Computed values

Compound; Symmetry; System; Theory; Remark; Result
the reaction CH3CH* → CH3* + CH* on Ir(211); -; -; r2SCAN+rVV10//rev-vdW-DF2; not checked against measurements; reaction energy for separately adsorbed reactants and products -0.50 eV
4H-carborundum; -; point defect Al_Si, 4H polytype, hexagonal (h) Si site, charge -1, no free-carrier scattering, 1e20 defects/cm³, averaged over directions; r2SCAN + T-matrix and Boltzmann transport; "this method missed its lab check on dopants that give free carriers; the defect's scattering is probably a little low"; "lattice thermal conductivity κ_L at 200 K 807 W/m-K; lattice thermal conductivity κ_L at 400 K 249 W/m-K; lattice thermal conductivity κ_L at 600 K 147 W/m-K"
hydrolytic cleavage of the silicon–nitrogen bond of the SiCN model compound Si(NH2)3-N(CH3)SiH3 by H2O in an aqueous medium; -; 3 further explicit waters, in pure water, associative path; ωB97M-V/C-PCM//B3LYP-D4; "this method missed its lab check; probably overstates the barrier, as another protonated group would leave first; ωB97M-V's Si-N barriers are far below those from measured etch rates"; "overall free-energy barrier ΔG‡ (25 °C, largest climb from the reactants or any earlier minimum, even an off-pathway one) 90.4 kJ mol⁻¹; base-10 logarithm of the per-bond Eyring rate (s⁻¹) in neat water at 25 °C -3.0"
gas-phase electron-impact dissociative ionization TeO + e⁻ → Te⁺ + O + 2e⁻; -; -; CCSD(T)//ωB97X-D3(BJ); not checked against measurements; 0 K thermochemical limit for the reaction 12.53 eV
gaseous tBuCOOH; -; name: pivalic acid; r2SCAN-D4//ωB97X-D3(BJ); this method's mean absolute error is over its lab check's limit; vertical ionization energy 9.85 eV
monolayer of NbOBr2 isostructural with NbOI2; -; at -2% strain along the metal-oxygen chain axis with the other axis held, relaxed from a polar start; DFT-PBEsol; "not checked against measurements; it has no polar well"; "lattice constant along the metal-oxygen chain axis 3.786 Å; lattice constant along the halogen-bridged axis 6.966 Å; height difference h between the uppermost and lowermost atomic planes 4.17 Å; metal dimerization (long minus short metal-metal distance across the halogen bridges) 0.976 Å; 2D stress along the metal-oxygen chain axis (positive if tensile) -3.19 N/m; 2D stress along the halogen-bridged axis (positive if tensile) -0.05 N/m"
amorphous In-Ga-Zn oxide (In:Ga:Zn = 1:1:2); -; "O atom (bonded to 1 In and 3 Zn; 3.52 Å from the defect) at interstitial H (charge +1; as a hydroxyl; nearest metals Ga at 2.3 Å, Zn at 2.4 Å, Zn at 2.5 Å, Zn at 2.6 Å and In at 3.1 Å)"; LAK on r2SCAN geometries; "such values missed their lab check; a learned potential made the glass"; ¹⁷O C_Q 2.17 MHz
monoclinic ZrO2; P21/c; vacancy of O, in its lowest form at each charge; DD-r2SCAN; "the supercell may bias an open shell's anisotropy; not checked against measurements"; "rate of change of the formation energy with equibiaxial tensile strain in (001), charge +1, Fermi level at the top of the valence band 46 meV/%; slope of defect formation energy vs. tensile strain, uniaxial stress along [100], charge +1, Fermi level at the valence band edge 35 meV/%"
N2H4/Si0.5Ge0.5(100) with OH bonded to the dimer Si and H bonded to the dimer Ge, alternating from side to side along the row; -; coverage 0.82 per nm², intact; r2SCAN+rVV10; one random arrangement of the alloy; "E_def(surface) 0.13 eV; adsorbate contribution to the deformation energy 0.01 eV; ΔE_int of the deformed adsorbate and slab -0.95 eV; ΔE_c,nl on adsorption (nonlocal dispersion term) -0.16 eV; ΔE_ZPE on adsorption 0.06 eV; highest normal-mode wavenumber of the adsorbate in the harmonic approximation 3547 cm⁻¹"
Si40O40N18C10H14 model of amorphous SiOCN with 11 at.% hydrogen; -; reaction Si-C + NH3 → Si-NH2 + H-C of one molecule with one Si-C bond, at one 1.88 Å bond picked as typical, with the attacked Si bonded to 2 O, 1 N and 1 C, and the leaving C to 2 H and 2 Si at angles of 106°, 106° and 129° to the bond, at the transition state; r2SCAN+rVV10; the glass is a bond-switching model; "Bader atomic charge Q of the attacked silicon centre 3.12 e; Bader charge of the leaving carbon -1.27 e; Bader charge of the molecule-derived N -1.48 e; QTAIM charge of the transferred H atom 0.43 e"
pair of neutral O and W atoms in vacuum; -; lowest electronic state found, relative to the separate atoms; scalar-relativistic ωB97M-V; "not checked against measurements; lacks spin-orbit coupling, which matters here"; "pair interaction energy at an interatomic distance of 1.4 Å -3.924 eV; pair interaction energy at an interatomic distance of 1.5 Å -6.209 eV"
GaN (gallium mononitride); -; point defect Ge_N, charge 0, spin 1/2, about C1 symmetry, nucleus: Ga with 4 N at 1.92 to 1.95 Å, 5.01 Å from the atom with the most spin; hybrid DFT (HSE06); -; "⁶⁹Ga nuclear quadrupole coupling eQV_zz/h -7.47 MHz; asymmetry parameter η 0.36; integrated spin magnetization in the atom's Voronoi volume 0.006 electrons; PAW-sphere s spin population of the atom 0.001 electrons; p contribution to the site's PAW-sphere spin magnetisation 0.004 electrons; integrated d spin density inside the atomic PAW sphere 0.002 electrons"
Ru(0001) (clean surface); -; "reaction Ru(tmm)(CO)3 → Ru(tmm)(CO)2* + CO* (Ru(tmm)(CO)3 = tricarbonyl(trimethylenemethane)ruthenium) at a full inhibitor layer of ethanol (bound by EtOH → C2H5O* + ½ H2; 5.7 per nm²), less one molecule per cell,, 1.57 nm² cell"; rev-vdW-DF2//r2SCAN+rVV10; "not checked against measurements; the inhibitors move aside, over an unknown barrier"; energy change of reaction from isolated reactants to adsorbed products -1.29 eV
amorphous InGaZnO4 bearing 6.9 OH groups per square nanometer; -; Zn atom (bonded to 2 O of the surface) of the adsorbed product of the step O-H* + O-ZnEt* → (O)2Zn* + C2H6 (earlier: ZnEt2 binds at O-H and loses Et as C2H6), coverage 0.86 per nm²; r2SCAN+rVV10; "one small patch, and a learned potential made the glass; the surface is metastable, as it has a lower form; the product may have lower forms"; "closest Zn–O contact distance to the surface 1.80 Å; maximum Zn–O bond distance to the substrate 1.82 Å; z coordinate relative to the highest non-hydrogen atom of the slab without adsorbate 0.5 Å"
ZnO (P63mc) with Mo on 2.78% of the Zn sites (1.2×10²¹ cm⁻³); -; periodic array of neutral dopants, at the undoped r2SCAN lattice, site symmetry 3m, no spin-orbit coupling; HSE06 on r2SCAN geometries; not checked against measurements; calculated band gap E_g of the undoped host 2.514 eV
gas-phase reaction Mg(NHMe)2 → MgH(NHMe) + HN=CH2; -; -; CCSD(T)//PBE0-D3(BJ); "not checked against measurements; the saddle lies below the separated products"; ΔH‡ (298 K), one step 134.7 kJ mol⁻¹
reaction MoH2Cp2* + H* → MoHCp2* + H2* on Mo(111); -; -; r2SCAN+rVV10//rev-vdW-DF2; "the same calculation in rev-vdW-DF2 missed its lab check; the barrier may be far too high, as the path may not begin at the reactant's lowest pose"; activation energy E_a (reference: reactants adsorbed separately) 1.56 eV
free-standing (110) slab of tetragonal (P42/nmc) HfO2 with 6 cation layers; -; indexed on a 3.6 × 3.6 × 5.2 Å cell, with 2 HF taken up on each face per 26 Å² cell; r2SCAN+rVV10; "not checked against measurements; it may have no barrier to the lower form; sensitive to the arrangement of H; only metastable; the k-mesh can miss a band edge"; electron affinity measured from the bulk E_C to the mean of the two surface vacuum levels 2.30 eV
pair of neutral H and Ne atoms in vacuum; -; lowest electronic state found, spin-unrestricted; scalar-relativistic r2SCAN; -; "N_α − N_β at R = 0.05 Å 1; N_α − N_β at R = 0.07 Å 1; N_α − N_β at R = 0.1 Å 1; N_α − N_β at R = 0.125 Å 1; N_α − N_β at R = 0.15 Å 1; N_α − N_β at R = 0.2 Å 1"
rutile TiO2 with 1 Gd for Ti and 1 F for O in 8 formula units; -; lowest arrangement found, stress-free, space group P1, the ideal rutile cell's axes a ≤ b; DFT (LDA); "not checked against measurements; the cell is polar, so this may be a frozen ferroelectric's response; undoped rutile TiO2 comes out much too soft; includes local shifts around the defects"; P_ionic from formal oxidation states 6.1 μC/cm²
a-InGaZnO (In:Ga:Zn = 2:1:1); -; "O atom (neighbours Ga at 1.97 Å (which has 4 O), Ga at 1.99 Å (4 O), Zn at 2.11 Å (4 O), In at 2.30 Å (6 O); 2.21 Å from the defect) at an O vacancy (charge +2; the missing O was bonded to 1 In, 1 Ga and 1 Zn; nearest metals Ga at 2.1 Å, Zn at 2.1 Å, In at 2.3 Å, In at 3.7 Å and In at 3.8 Å)"; LAK ΔSCF on r2SCAN geometries; "not checked against measurements; a learned potential made the glass; without the cell's charged background, about 0.2 eV higher per unit of positive charge"; O 1s XPS binding energy shift vs. the mean over O atoms in the defect-free film 1.13 eV
gaseous [InMe2(vinyl)]2; -; -; PBE0-D3(BJ); -; "dipole moment of the molecule, μ 0.01 D; HOMO energy, E_HOMO -6.96 eV; calculated ΔE_HOMO-LUMO 5.95 eV; zero-point vibrational energy 593.3 kJ mol⁻¹; S° at T = 298 K 607 J/(mol K); harmonic IR peak position of the most intense band 711 cm⁻¹"
a-In-Ga-O (cation ratio In:Ga = 1:5); -; "Ga atom (with a share of the trapped electrons; neighbours O at 1.89, 1.91 and 2.02 Å; nearest metal Ga at 2.43 Å; 3.52 Å from the defect) at interstitial H (charge -1; as a hydroxyl; nearest metals Ga at 2.5 Å, In at 2.6 Å, Ga at 2.7 Å, Ga at 3.0 Å and Ga at 3.1 Å)"; LAK ΔSCF on r2SCAN geometries; "not checked against measurements; a learned potential made the glass; metals trap two of the electrons, and in HSE06 such forms are almost never as stable as charge +1; without the cell's charged background, about 0.2 eV higher per unit of positive charge"; Ga 2p XPS binding energy shift vs. the mean over Ga atoms in the defect-free film -0.72 eV
Ti2PbC; P63/mmc; averaged over orientations, single crystal with fully diffuse surfaces; PBEsol + a Boltzmann size-effect model; "not checked against measurements; its bulk resistivity comes from a calculation that missed its lab check"; "electrical resistivity as a 5 nm thin film at 295 K 42.9 μΩ cm; electrical resistivity as a 10 nm thin film at 295 K 33.7 μΩ cm; electrical resistivity as a 20 nm thin film at 295 K 28.9 μΩ cm; electrical resistivity as a 50 nm thin film at 295 K 26.2 μΩ cm"
cubic boron monophosphide; -; point defect Y_B; hybrid DFT (HSE06); -; "nearest-neighbor Y-P distance (charge state +2) 2.42 Å; off-centre displacement of the Y atom at charge +2 0.85 Å; nearest-neighbor Y-P distance (charge state +1) 2.43 Å; off-centre displacement of the Y atom at charge +1 0.83 Å; nearest-neighbor Y-P distance (charge state 0) 2.45 Å; off-centre displacement of the Y atom at charge 0 0.84 Å"
bcc W(110) / one sheet of graphene / fcc Cu(111) junction; -; listed from the bottom up, matched at 7:9:9 surface cells, strained by up to 2.6%, each crystal's close-packed rows turned from the last one's by 6° then 0°, taking the sheet's zigzag rows; LAK + Landauer transport; "the same calculation in r2SCAN missed its lab check on sharp joins of pure metals; an idealized interface"; "resistance-area product 8.18 fΩ m²; mean probability of electron backscattering into the lower W for incidence from that side 85.3 %; average probability that an electron coming from the upper Cu is reflected 90.5 %; Landauer conductance per unit cross-sectional area 0.1075 ×10¹⁵ S/m²"
aqueous reaction of HOCl with GeH2(GeH3)-GeH3 (a model cluster for germanium) that oxidizes the Ge–Ge bond; -; 3 further explicit waters, etchant at 1 mol/L, one-step oxidation; ωB97M-V/SMD//B3LYP-D4; "this method missed its lab check; the change with temperature is unreliable; B3LYP-D4 and ωB97M-V disagree, so the saddle may be misplaced; ωB97M-V's barriers for Ge and SiGe are far above those from measured etch rates"; "activation free energy at 80 °C (largest rise from the reactants or any earlier minimum) 154.6 kJ mol⁻¹; log10 of the pseudo-first-order Eyring rate constant per bond in s⁻¹ at 80 °C and 1 mol/L etchant -10.0"
aqueous Ge–H oxidation of GeH3-H with peracetic acid as the oxidant; -; 3 further explicit waters, etchant at 1 mol/L, one-step oxidation; ωB97M-V/C-PCM//B3LYP-D4; "this method missed its lab check; B3LYP-D4 and ωB97M-V disagree, so the saddle may be misplaced; probably too high, as this functional overestimates saddles with a long O-O bond; ωB97M-V's barriers for Ge and SiGe are far above those from measured etch rates"; "activation free energy at 25 °C (largest rise from the reactants or any earlier minimum) 146.8 kJ mol⁻¹; log10 of the pseudo-first-order Eyring rate constant per bond in s⁻¹ at 25 °C and 1 mol/L etchant -12.9"
D022 TaNi3; I4/mmm, no. 139; r2SCAN structure; DFT (r2SCAN); -; "areal ballistic conductance for transport normal to the (001) plane 0.521 ×10¹⁵ S/m²; areal ballistic conductance for transport normal to the (100) plane 0.552 ×10¹⁵ S/m²; areal ballistic conductance for transport normal to the (110) plane 0.600 ×10¹⁵ S/m²; areal ballistic conductance for transport normal to the (101) plane 0.545 ×10¹⁵ S/m²; areal ballistic conductance for transport normal to the (111) plane 0.591 ×10¹⁵ S/m²"
gas-phase dissociation SiMe3(OPh)⁺ → SiMe2(OPh) + CH3⁺; -; -; ωB97M-V//ωB97X-D3(BJ); not checked against measurements; ΔE_diss(0 K) 5.97 eV
180-degree domain wall on (10-10) in R3c-phase LiNbO3; -; the X wall, at -2% biaxial strain across the polar axis; LDA on r2SCAN+rVV10 geometries; "not checked against measurements; the cell's two walls differ"; "domain wall energy per unit area 152.1 mJ/m²; ΔE‡ for a one-step displacement of the whole domain wall, per wall area 31.9 mJ/m²"
Ti-site Al in amorphous Ti42Si8N50; -; mean over sites; RPBE on r2SCAN geometries; "not checked against measurements; a learned potential made the glass; some hops differ from the host atom's; sites were chosen for an easy hop of the host's atom"; E_b(solute–V_Ti), neighbouring pair, positive for attraction 0.28 eV